GGA-PBEsol run on orthorhombic K₂Li₂TiTe₄ (No. 21) finished: average volume per atom = 31.7 Å3/atom
DD-r2SCANH run on monoclinic Ca₂SnI₆ (No. 12) finished: calculated minimum direct band gap = 3.978 eV
PBEsol+SOC run on HfAg5 (P4/mmm) (remark: doubtful: it includes the strain energy of another functional's geometry) finished: heat of formation = 0.02 eV per atom
PET-OMAD-S (machine-learned potential) run on orthorhombic InAlBP₃ (No. 31) finished: average volume per atom = 18.4 Å3/atom
HSE06 hybrid DFT run on orthorhombic Ni₅Ge (No. 65) finished: density of states N(E) averaged over approximately EF ± 0.2 eV = 0.259 states/eV per atom, spin polarisation in the vicinity of the Fermi level = 7.13 %, largest atomic spin magnetic moment = 0.876 μB
MACE-MPA-0 (machine-learned potential) run on rhombohedral Ga₇P₃As₃Sb (No. 160), uniaxially strained by +1.2% along [0001] finished: energy relative to the unstrained structure = 1.175 meV per atom, longitudinal stress in uniaxial tension (+) or compression (−) = 1.349 GPa
HSE12+SOC run on monoclinic LuTaS₄ (No. 15), uniaxially strained by +1% along [001] finished: average volume per atom = 21.1 Å3/atom
SevenNet-l3i5+D3(BJ) (machine-learned potential) run on rhombohedral Zr₃S₂Se₄ (No. 146), under 0.5 GPa pressure (remark: without LO-TO splitting) finished: highest optical phonon frequency at Γ = 334 cm⁻¹
HSE06 hybrid DFT run on tetragonal Ag₂CuGeS₄ (No. 82) finished: calculated E_gap = 0.00 eV
PBEsol+D3 run on Al2SeS (R3m) finished: calculated minimum direct band gap = 2.352 eV
DFT-LDA run on orthorhombic Ga₃AlPAs₃ (No. 25), uniaxially strained by -0.75% along [010] finished: energy relative to the unstrained structure = 0.477 meV per atom, longitudinal stress in uniaxial tension (+) or compression (−) = -0.918 GPa
r2SCAN meta-GGA run on orthorhombic BaPbLu₄O₈ (No. 38) finished: longest Pb bond length in the first coordination shell = 2.399 Å